First-principles data

Formula	Symmetry	Functional	Remark	ΔE_mix vs. I4/mmm Ni₂Al₃ and I4/mmm Rh₂Al₃ [meV atom⁻¹]
NiRh3Al6	Amm2	LDA	doubtful: it includes the strain energy of another functional's geometry	7.517